Computed values

When Pt3Cu2Al in Cmmm is calculated with r2SCAN, the density of states within about 0.4 eV of the Fermi level is 0.343 states/eV per atom, the shear modulus (Hill average) is 70.23 GPa, the Young's modulus (Hill average) is 189.8 GPa, the Poisson's ratio (Hill average) is 0.351, the longitudinal speed of sound in a polycrystal is 4.518 km/s and the transverse speed of sound in a polycrystal is 2.165 km/s.
When Si3H12AlN in R3m is calculated with rVV10, the electron effective mass is 1.12 electron masses.
When GdAgSe2 in I4_1md, #109 (under 3 GPa pressure) is calculated with PBEsol, the change in volume is -6.317 %.
When spinel zinc gallate (ε_biax = +1.5% in the (001) plane, all other strains zero) is calculated with PBEsol, the energy relative to the unstrained cell is 5.320 meV/atom and the mean in-plane stress, positive in tension is 5.694 GPa.
When Li2PbSnS2Se2 in P-42_1m, #113 is calculated with r2SCAN+rVV10 (remark: doubtful: it includes the strain energy of another functional's geometry), the energy relative to the C2 order is -0.814 meV/atom.
We ran r2SCAN on Ta2MnPd9 in I4/mmm, #139 (-2.4% uniaxial strain parallel to [100]) (remark: not the ground state) and found that its density of states within about 0.4 eV of the Fermi level is 0.467 states/eV per atom, its spin polarisation near the Fermi level is 7.16 %, its largest spin moment on one atom is 4.403 μB, its energy relative to the unstrained cell is 7.660 meV/atom and its uniaxial stress, positive in tension is -7.046 GPa.
When Ni9ZnGa2 in P4/mmm, #123 is calculated with PBEsol+DMFT, the largest lasting moment of a d shell in the paramagnet is 0.231 μB, the largest instantaneous moment of a d shell is 1.011 μB and the mass enhancement of the quasiparticles is 1.802.
We ran r2SCAN on Pd2BiTe in P-6m2, #187 and found that its elastic constant C13 is 76.29 GPa, its elastic constant C33 is 151.5 GPa, its elastic constant C44 is 30.49 GPa, its Poisson's ratio (Hill average) is 0.382, its longitudinal speed of sound in a polycrystal is 3.647 km/s and its transverse speed of sound in a polycrystal is 1.596 km/s.
When PbSnSb2O8 in C2/m, #12 is calculated with PBEsol, the hole mass (harmonic mean over directions) is 0.944 m_e.
When Cs2InH4F in P4/mmm, #123 is calculated with SevenNet-0 (machine-learned potential), the elastic constant C44 is 8.64 GPa, the Poisson's ratio (Hill average) is 0.239, the longitudinal speed of sound in a polycrystal is 2.892 km/s, the transverse speed of sound in a polycrystal is 1.693 km/s and the elastic Debye temperature is 194.5 K.
When Al2S2Se in I4_1md, #109 is calculated with LC-ωPBE, the calculated band gap is 8.72 eV.
When CaTiP2O8 in C2/m (+2.4% biaxial strain in the (100) plane) is calculated with r2SCAN, the calculated band gap is 2.73 eV.